Calculations on the etch step (*O)2SiF2 + CF4(g) → (*O)SiF3 + *OCF3 (CF4 breaking the Si-O back bond) on α-quartz SiO2(0001) with 9.7 geminal silanols per nm² (1.44 nm² cell) with transition-state theory on RPBE//r2SCAN+rVV10 (remark: r2SCAN+rVV10 missed its lab check on barriers; a lower path may exist) yield a log₁₀ of the barrier-crossing rate (s⁻¹ per free site) from the gas phase at 25 °C and 1 Torr of -89.3, a log₁₀ of the barrier-crossing rate (s⁻¹ per free site) from the gas phase at 250 °C and 1 Torr of -50.5 and a log₁₀ of the barrier-crossing rate (s⁻¹ per free site) from the gas phase at 600 °C and 1 Torr of -29.7.
With transition-state theory on HSE06-D3(BJ)//r2SCAN+rVV10 with a ωB97M-V cluster correction, we obtain for the etch step (*Si)(*SiH)SiF2 + HF(g) → (*Si)SiF3 + *SiH2 (HF breaking the Si-Si chain bond; once the site has reacted with 1 HF) on H-terminated Si(110) (one H per surface Si atom) (cell area 1.25 nm²) (remark: r2SCAN+rVV10 missed its lab check on barriers) a log₁₀ of the barrier-crossing rate (s⁻¹ per free site) from the gas phase at 25 °C and 1 Torr of -17.0, a log₁₀ of the barrier-crossing rate (s⁻¹ per free site) from the gas phase at 250 °C and 1 Torr of -8.6, a log₁₀ of the barrier-crossing rate (s⁻¹ per free site) from the gas phase at 600 °C and 1 Torr of -4.1, a log10 of the rate constant in s⁻¹ for reaction from the adsorbed state at 25 °C of -11.5 and a log10 of the rate constant in s⁻¹ for reaction from the adsorbed state at 250 °C of -1.7.
With transition-state theory on HSE06-D3(BJ)//r2SCAN+rVV10, we obtain for the reaction O-SnMe3* + H2O → O-SnMe2(OH)* + CH4 (co-reactant's ligand exchange; following O-H* + SnMe4 → O-SnMe3* + CH4; the grafted Sn is bonded to one O of the surface) on amorphous InGaZnO₄ with 6.9 OH groups per square nanometer (1.16 nm² supercell) (remark: r2SCAN+rVV10 missed its lab check on barriers; a lower path may exist; one patch of a glass that a learned potential made) a log10 r (r in s⁻¹ per free site), from the gas phase at 1 Torr and 100 °C of -9.8, a log10 r (r in s⁻¹ per free site), from the gas phase at 1 Torr and 200 °C of -7.4, a log10 r (r in s⁻¹ per free site), from the gas phase at 1 Torr and 300 °C of -5.8, a log10 r (r in s⁻¹ per free site), from the gas phase at 1 Torr and 400 °C of -4.6, a log10 of the rate constant in s⁻¹ from the adsorbed state at 100 °C of -7.6 and a log10 of the rate constant in s⁻¹ from the adsorbed state at 200 °C of -3.4.
With transition-state theory on r2SCAN+rVV10, we obtain for the reaction SiHCl(g) + H* → SiH2Cl* (insertion in a surface bond) at a surface Ge atom next to Si on H-covered Si(001)-2×1 (2.36 nm² cell) (remark: not checked against measurements; a lower path may exist) a log10 r (r in s⁻¹ per free site), from the gas phase at 1 Torr and 1000 °C of 4.3, a log10 of the rate constant in s⁻¹ from the adsorbed state at 400 °C of 10.9, a log10 of the rate constant in s⁻¹ from the adsorbed state at 600 °C of 11.4, a log10 of the rate constant in s⁻¹ from the adsorbed state at 800 °C of 11.6 and a log10 of the rate constant in s⁻¹ from the adsorbed state at 1000 °C of 11.8.
Calculations on the etch step (*N)3SiF + COF2(g) → (*N)2SiF2 + *N(COF) (COF2 breaking the Si-N back bond) on amorphous Si₃N₄ with F and NH surface densities of 4.3 and 4.3 nm⁻², respectively (Si site with initial bond lengths Si-F 1.58 Å and Si-N 1.73, 1.77, 1.80 Å, breaking the 1.77 Å bond, 1.16 nm² cell) with transition-state theory on rev-vdW-DF2//r2SCAN+rVV10 (remark: r2SCAN+rVV10 missed its lab check on barriers; its edge-sharing tetrahedra may be unusually reactive; one patch of a glass that a learned potential made; one site of one small amorphous model; the surface is metastable, as it has a lower form) yield a log₁₀ of the barrier-crossing rate (s⁻¹ per free site) from the gas phase at 25 °C and 1 Torr of -10.1, a log₁₀ of the barrier-crossing rate (s⁻¹ per free site) from the gas phase at 250 °C and 1 Torr of -5.8, a log₁₀ of the barrier-crossing rate (s⁻¹ per free site) from the gas phase at 600 °C and 1 Torr of -3.3, a log10 of the rate constant in s⁻¹ for reaction from the adsorbed state at 25 °C of -4.2, a log10 of the rate constant in s⁻¹ for reaction from the adsorbed state at 250 °C of 3.2 and a log10 of the rate constant in s⁻¹ for reaction from the adsorbed state at 600 °C of 7.2.
With transition-state theory on RPBE//r2SCAN+rVV10, we obtain for the reaction PH3(g) → PH2* + H* (dissociative adsorption; PH2 goes to the Ga rest atom and H to the Ga adatom) at an adatom and the nearest rest atom (bare Ga and bare Ga) on clean GaN(0001)-2×2 with Ga adatoms (1.05 nm² cell) (remark: r2SCAN+rVV10 missed its lab check on barriers) a log10 r (r in s⁻¹ per free site), from the gas phase at 1 Torr and 700 °C of 0.9, a log10 r (r in s⁻¹ per free site), from the gas phase at 1 Torr and 900 °C of 1.2, a log10 r (r in s⁻¹ per free site), from the gas phase at 1 Torr and 1100 °C of 1.4, a log10 of the rate constant in s⁻¹ from the adsorbed state at 700 °C of 9.9 and a log10 of the rate constant in s⁻¹ from the adsorbed state at 900 °C of 10.4.
Calculations on the reaction GeH4(g) → GeH3* + H* (dissociative adsorption; GeH3 goes to the C atom and H to the Si atom) at an atom of a step's edge and the lower terrace's nearest (bare C and bare Si) on H-precovered 4H-SiC(0001) surface with bilayer steps, bare only where the reaction needs open sites (2.62 nm² supercell) with transition-state theory on r2SCAN+rVV10 (remark: this method missed its lab check on barriers; a barrierless path may exist; a lower path may exist) yield a log10 r (r in s⁻¹ per free site), from the gas phase at 1 Torr and 1100 °C of 3.8, a log10 r (r in s⁻¹ per free site), from the gas phase at 1 Torr and 1350 °C of 3.9 and a log10 r (r in s⁻¹ per free site), from the gas phase at 1 Torr and 1600 °C of 4.0.
Calculations on the reaction SiCl2(g) + Cl* → SiCl3* (insertion in a surface bond) at a surface Ge atom on Cl-terminated Ge(110) (1.36 nm² supercell) with transition-state theory on r2SCAN+rVV10 (remark: not checked against measurements; includes the strain of a crowded layer) yield a log10 r (r in s⁻¹ per free site), from the gas phase at 1 Torr and 300 °C of -0.1, a log10 r (r in s⁻¹ per free site), from the gas phase at 1 Torr and 400 °C of 0.1, a log10 r (r in s⁻¹ per free site), from the gas phase at 1 Torr and 500 °C of 0.3, a log10 of the rate constant in s⁻¹ from the adsorbed state at 300 °C of 7.3, a log10 of the rate constant in s⁻¹ from the adsorbed state at 400 °C of 8.0 and a log10 of the rate constant in s⁻¹ from the adsorbed state at 500 °C of 8.4.
Calculations on the reaction SiHCl3(g) → SiHCl2* + Cl* (dissociative adsorption) at the two atoms of one dimer (bare Si and bare Si) on Si₀.₂₅Ge₀.₇₅(001) 2×1 surface with spectator H adatoms away from the reaction site (2.51 nm² supercell) with transition-state theory on HSE06-D3(BJ)//r2SCAN+rVV10 (remark: r2SCAN+rVV10 missed its lab check on barriers; one random arrangement of the alloy) yield a log10 r (r in s⁻¹ per free site), from the gas phase at 1 Torr and 300 °C of 3.5, a log10 r (r in s⁻¹ per free site), from the gas phase at 1 Torr and 400 °C of 3.2, a log10 r (r in s⁻¹ per free site), from the gas phase at 1 Torr and 500 °C of 3.0, a log10 of the rate constant in s⁻¹ from the adsorbed state at 300 °C of 10.1, a log10 of the rate constant in s⁻¹ from the adsorbed state at 400 °C of 10.3 and a log10 of the rate constant in s⁻¹ from the adsorbed state at 500 °C of 10.5.
With transition-state theory on r2SCAN+rVV10, we obtain for the reaction AsH3(g) → AsH2* + H* (dissociative adsorption) at the two atoms of one dimer (bare Si and bare Si) on clean Si(001)-2×1 with a single Sn atom at the nearest non-bonded equivalent surface site (2.36 nm² supercell) (remark: this method missed its lab check on barriers) a log10 r (r in s⁻¹ per free site), from the gas phase at 1 Torr and 600 °C of 4.3, a log10 r (r in s⁻¹ per free site), from the gas phase at 1 Torr and 800 °C of 4.0 and a log10 r (r in s⁻¹ per free site), from the gas phase at 1 Torr and 1000 °C of 3.9.
Calculations on the reaction Si2H6(g) → SiH3* + SiH3* (dissociative adsorption) at the two atoms of one dimer (bare Ge and bare Ge) on H-precovered Si₀.₇₅Ge₀.₂₅(001)-(2×1), reaction site excepted, under −1.0% epitaxial strain to match Si (2.36 nm² supercell) with transition-state theory on HSE06-D3(BJ)//r2SCAN+rVV10 (remark: r2SCAN+rVV10 missed its lab check on barriers; one random arrangement of the alloy) yield a log10 r (r in s⁻¹ per free site), from the gas phase at 1 Torr and 400 °C of 3.2, a log10 r (r in s⁻¹ per free site), from the gas phase at 1 Torr and 600 °C of 2.9, a log10 r (r in s⁻¹ per free site), from the gas phase at 1 Torr and 800 °C of 2.7, a log10 r (r in s⁻¹ per free site), from the gas phase at 1 Torr and 1000 °C of 2.6, a log10 of the rate constant in s⁻¹ from the adsorbed state at 400 °C of 9.5 and a log10 of the rate constant in s⁻¹ from the adsorbed state at 600 °C of 10.0.
Calculations on the etch step Cl2(g) → Cl (held as an anion, near the surface but with no covalent bond to it) + Cl (on 1 S) (Cl2 breaking its Cl-Cl bond) on monolayer MoS2 (1.40 nm² cell) with transition-state theory on rev-vdW-DF2//r2SCAN+rVV10 (remark: not checked against measurements; a lower path may exist) yield a log10 r (r in s⁻¹ per free site) from the gas phase at 1 Torr, 25 °C of -14.5, a log10 r (r in s⁻¹ per free site) from the gas phase at 1 Torr, 250 °C of -7.1, a log10 r (r in s⁻¹ per free site) from the gas phase at 1 Torr, 600 °C of -3.1, a log10 of the rate constant (s⁻¹) from the adsorbed state at 25 °C of -8.7, a log10 of the rate constant (s⁻¹) from the adsorbed state at 250 °C of 0.3 and a log10 of the rate constant (s⁻¹) from the adsorbed state at 600 °C of 5.0.
With transition-state theory on HSE06-D3(BJ)//r2SCAN+rVV10, we obtain for the reaction GeH4(g) → GeH3* + H* (dissociative adsorption) at the two atoms of one dimer (bare Si and bare Si) on clean Si(001)-2×1, with one As atom in the nearest like top site that isn't bonded to the site (2.36 nm² cell) (remark: r2SCAN+rVV10 missed its lab check on barriers) a log10 r (r in s⁻¹ per free site), from the gas phase at 1 Torr and 400 °C of 3.7, a log10 r (r in s⁻¹ per free site), from the gas phase at 1 Torr and 600 °C of 3.6, a log10 r (r in s⁻¹ per free site), from the gas phase at 1 Torr and 800 °C of 3.5, a log10 r (r in s⁻¹ per free site), from the gas phase at 1 Torr and 1000 °C of 3.5, a log10 of the rate constant in s⁻¹ from the adsorbed state at 400 °C of 9.9 and a log10 of the rate constant in s⁻¹ from the adsorbed state at 600 °C of 10.4.
Calculations on the ligand transfer F* + SiBr4 → Br* + SiFBr3, which hands Br to the added Al atom (originally bonded to 5 F) on α-AlF₃(011̄2) plus one AlF₃ unit (1.92 nm² supercell) with transition-state theory on rev-vdW-DF2//r2SCAN+rVV10 (remark: r2SCAN+rVV10 missed its lab check on barriers; a higher saddle may lie on the way; a lower path may exist; the barrier may be largely the molecule's release from another site) yield a log10 r (r in s⁻¹ per free site) from the gas phase at 1 Torr, 150 °C of -8.0, a log10 r (r in s⁻¹ per free site) from the gas phase at 1 Torr, 250 °C of -6.2, a log10 r (r in s⁻¹ per free site) from the gas phase at 1 Torr, 350 °C of -5.0, a log10 of the rate constant (s⁻¹) from the adsorbed state at 150 °C of -2.0, a log10 of the rate constant (s⁻¹) from the adsorbed state at 250 °C of 0.8 and a log10 of the rate constant (s⁻¹) from the adsorbed state at 350 °C of 2.8.
With transition-state theory on rev-vdW-DF2//r2SCAN+rVV10, we obtain for the etch step CHF3(g) → CF2 (near the surface, with no covalent bond to it) + F (on 1 Al) + H (on 1 N) (CHF3 breaking its C-F bond) on (101̄0) face of AlN with no preadsorbed species (cell area 0.93 nm²) (remark: not checked against measurements) a log₁₀ of the barrier-crossing rate (s⁻¹ per free site) from the gas phase at 600 °C and 1 Torr of 4.5, a log10 of the rate constant in s⁻¹ for reaction from the adsorbed state at 25 °C of 10.0, a log10 of the rate constant in s⁻¹ for reaction from the adsorbed state at 250 °C of 11.4 and a log10 of the rate constant in s⁻¹ for reaction from the adsorbed state at 600 °C of 12.2.
Calculations on the reaction H2O(g) → OH* + H* (dissociative adsorption; OH goes to the In atom and H to the P atom) at the two atoms of one dimer (bare In and bare P) on clean (2×4)-reconstructed (001) surface of InP with mixed dimers (2.77 nm² supercell) with transition-state theory on r2SCAN+rVV10 (remark: this method missed its lab check on barriers) yield a log10 r (r in s⁻¹ per free site), from the gas phase at 1 Torr and 400 °C of 1.3, a log10 r (r in s⁻¹ per free site), from the gas phase at 1 Torr and 550 °C of 1.6, a log10 r (r in s⁻¹ per free site), from the gas phase at 1 Torr and 700 °C of 1.8, a log10 of the rate constant in s⁻¹ from the adsorbed state at 400 °C of 6.8, a log10 of the rate constant in s⁻¹ from the adsorbed state at 550 °C of 7.8 and a log10 of the rate constant in s⁻¹ from the adsorbed state at 700 °C of 8.5.